silicon carbide (space group F4̄3m, cubic), sulfur on the carbon site at the undissociated screw dislocation, Burgers vector 1/2⟨110⟩, line along ⟨110⟩, core structure: glide set, reconstructed with a double period, one defect per 12.3 Å of line; HSE06 on r²SCAN geometries (remark: not checked against measurements); thermodynamically stable defect charge state at the core, midgap Fermi level: 2 e; most stable charge state in the bulk with the Fermi level at mid-gap: 2 e; ε(+2/+1) − E_VBM,bulk at the core: 1.49 eV; ε(+1/0) − E_VBM,bulk at the core: 1.91 eV
Si (space group Fd-3m), interstitial Li at the Lomer edge dislocation, Burgers vector 1/2⟨110⟩, line along ⟨110⟩, glide plane (001), core structure: 5/7 ring, one defect per 15.4 Å of line; HSE06 on r²SCAN geometries (remark: not checked against measurements; the crystal between the cell's cores is strongly sheared); thermodynamically stable defect charge state at the core, midgap Fermi level: 1 e; most stable charge state in the bulk with the Fermi level at mid-gap: 1 e
one Mn interstitial in carbon-doped oxide (SiCOH) with one in four bridges being CH₂, Fermi level at mid-gap; DD-PBE0 on r²SCAN geometries (remark: not checked against measurements; the glass is a bond-switching model; no lower charge was tried); stable charge state q: 1 e
aluminum antimonide (space group F4̄3m, cubic), Zn_Al substitutional defect at a 30° Shockley partial with Sb core, Burgers vector 1/6⟨112⟩, line along ⟨110⟩, glide plane (111), core structure: glide set, with its core atoms paired along the line, one defect per 17.5 Å of line; HSE06 on r²SCAN geometries (remark: not checked against measurements); thermodynamically stable defect charge state at the core, midgap Fermi level: -1 e; most stable charge state in the bulk with the Fermi level at mid-gap: -1 e
GaAs (space group F-43m), interstitial Li at the As core of the Lomer edge dislocation, Burgers vector 1/2⟨110⟩, line along ⟨110⟩, glide plane (001), core structure: 5/7 ring, one defect per 16.0 Å of line; HSE06 on r²SCAN geometries (remark: not checked against measurements; the crystal between the cell's cores is strongly sheared); most stable charge state at the dislocation core with the Fermi level 47% of the way up the gap: 1 e; equilibrium charge state q in the bulk for E_F = E_VBM + 47% of E_g: 1 e
an extra Au atom in organosilicate glass (SiCOH) with CH2 as a quarter of its bridges, Fermi level at mid-gap; HSE06 on r²SCAN geometries (remark: not checked against measurements; the glass is a bond-switching model; no lower charge was tried); stable charge state q: -1 e
an extra Mg atom in amorphous silicon oxycarbide with 9% C and no H, Fermi level at mid-gap; HSE06 on r²SCAN geometries (remark: not checked against measurements; the glass is a bond-switching model; no lower charge was tried); stable charge state q: 0.00 e
an extra Ru atom in amorphous TiSi2O6, Fermi level at mid-gap; r2SCAN (remark: not checked against measurements; a learned potential made the glass; a higher charge may be more stable); stable charge state q: 2 e
Ir interstitial in a-LaAlO₃, Fermi level at mid-gap; PBEsol on r²SCAN geometries (remark: not checked against measurements; a learned potential made the glass); stable charge state q: 1 e
Rh interstitial in a-Ta₂O₅, Fermi level at mid-gap; HSE06 on r²SCAN geometries (remark: not checked against measurements; a learned potential made the glass); stable charge state q: 3 e
Sn interstitial in a-La₂O₃, Fermi level at mid-gap; HSE06 on r²SCAN geometries (remark: not checked against measurements; a learned potential made the glass; this method may prefer other sites); stable charge state q: 2 e
ZnO (space group P63mc), interstitial Na at the perfect basal screw dislocation, Burgers vector 1/3⟨11-20⟩, line along ⟨11-20⟩, core structure: shuffle set, in the middle of a six-membered ring, one defect per 12.9 Å of line; HSE06 on r²SCAN geometries (remark: not checked against measurements); thermodynamically stable defect charge state at the core, midgap Fermi level: 1 e; most stable charge state in the bulk with the Fermi level at mid-gap: 1 e
an extra Ir atom in amorphous Nb2O5, Fermi level at mid-gap; r²SCAN+rVV10 on r²SCAN geometries (remark: not checked against measurements; a learned potential made the glass); stable charge state q: 3 e
an extra Ag atom in amorphous Ga2O3, Fermi level at mid-gap; HSE06 on r²SCAN geometries (remark: not checked against measurements; a learned potential made the glass); stable charge state q: 1 e
Li interstitial in a-HfO₂, Fermi level at mid-gap; PBEsol on r²SCAN geometries (remark: not checked against measurements; a learned potential made the glass); stable charge state q: 1 e
Ge (space group Fd-3m), Fe on Ge's site at the 90° Shockley partial, Burgers vector 1/6⟨112⟩, line along ⟨110⟩, glide plane (111), core structure: glide set, with the double-period reconstruction, one defect per 16.1 Å of line; HSE06 on r²SCAN geometries (remark: not checked against measurements; an electronic state is unsure); thermodynamically stable defect charge state at the core, midgap Fermi level: -1 e; most stable charge state in the bulk with the Fermi level at mid-gap: -1 e; charge transition level ε(0/-1) in the bulk, relative to the VBM: 0.05 eV; charge transition level ε(-1/-2) in the bulk, relative to the VBM: 0.50 eV
single Ni interstitial in bond-switching amorphous SiO₂ of ordinary density, Fermi level at mid-gap; HSE06 on r²SCAN geometries (remark: not checked against measurements; the glass is a bond-switching model); stable charge state q: 1 e
interstitial Ir atom in a-SiC:H with 42% H, Fermi level at mid-gap; HSE06 on r²SCAN geometries (remark: not checked against measurements; the glass is a bond-switching model; no lower charge was tried); stable charge state q: -1 e
an extra Mo atom in amorphous SiO2 of ordinary density, built by bond switching, Fermi level at mid-gap; r²SCAN+rVV10 on r²SCAN geometries (remark: not checked against measurements; the glass is a bond-switching model); stable charge state q: 1 e
an extra Pt atom in amorphous Al2O3, Fermi level at mid-gap; PBEsol on r²SCAN geometries (remark: not checked against measurements; a learned potential made the glass); stable charge state q: 0.00 e
one extra Ge atom in carbon-doped silicon oxide (SiCOH) with a 1:3 methyl-to-Si ratio, Fermi level at mid-gap; PBEsol on r²SCAN geometries (remark: not checked against measurements; the glass is a bond-switching model; a higher charge may be more stable; no lower charge was tried); stable charge state q: 0.00 e
W interstitial in a-Zr₂Al₂O₇, Fermi level at mid-gap; DD-PBE0 on r²SCAN geometries (remark: not checked against measurements; a learned potential made the glass); stable charge state q: 5 e
an extra Rh atom in amorphous Si4O5N2, Fermi level at mid-gap; DD-PBE0 on r²SCAN geometries (remark: not checked against measurements; a learned potential made the glass; no lower charge was tried); stable charge state q: 0.00 e
one Y interstitial in carbon-doped oxide (SiCOH) with one in four bridges being CH₂, Fermi level at mid-gap; r2SCAN (remark: not checked against measurements; the glass is a bond-switching model); stable charge state q: 1 e
Zn interstitial in a-HfO₂, Fermi level at mid-gap; HSE06 on r²SCAN geometries (remark: not checked against measurements; a learned potential made the glass); stable charge state q: 2 e
an extra Zr atom in amorphous Si3N4, Fermi level at mid-gap; DD-PBE0 on r²SCAN geometries (remark: not checked against measurements; a learned potential made the glass; no lower charge was tried; the guest binds to a flaw of the glass in some cells); stable charge state q: 0.00 e
gallium nitride (space group P6₃mc, hexagonal), Be interstitial at a threading edge dislocation, Burgers vector 1/3⟨11-20⟩, line along [0001], glide plane (1-100), core structure: 5/7 ring, one defect per 10.4 Å of line; HSE06 on r²SCAN geometries (remark: not checked against measurements); most stable charge state at the dislocation core with the Fermi level 51% of the way up the gap: 0.00 e; equilibrium charge state q in the bulk for E_F = E_VBM + 51% of E_g: 2 e
interstitial Nb impurity in hydrogenated silicon carbonitride dielectric (amorphous SiCN:H, [H] = 39 at.%), Fermi level at mid-gap; DD-PBE0 on r²SCAN geometries (remark: not checked against measurements; the glass is a bond-switching model; no lower charge was tried); stable charge state q: 0.00 e
added Mn atom in a-SiN:H (H content 20 at.%), Fermi level at mid-gap; r2SCAN (remark: not checked against measurements; the glass is a bond-switching model; no lower charge was tried; the guest binds to a flaw of the glass in some cells); stable charge state q: 0.00 e
interstitial Ir in a-SiOₓ with stoichiometry parameter x = 1.75, Fermi level at mid-gap; HSE06 on r²SCAN geometries (remark: not checked against measurements; the glass is a bond-switching model; no lower charge was tried); stable charge state q: -1 e
indium phosphide (space group F4̄3m, cubic), Si substituting for In at the In-core 60° perfect dislocation, Burgers vector 1/2⟨110⟩, line along ⟨110⟩, glide plane (111), core structure: glide set, with a 5/7 ring and a single period, one defect per 16.7 Å of line; HSE06 on r²SCAN geometries (remark: not checked against measurements); thermodynamically stable defect charge state at the core, midgap Fermi level: 1 e; most stable charge state in the bulk with the Fermi level at mid-gap: 1 e
W interstitial in a-GeSe, Fermi level at mid-gap; DD-PBE0 on r²SCAN geometries (remark: not checked against measurements; a learned potential made the glass; no lower charge was tried); stable charge state q: 0.00 e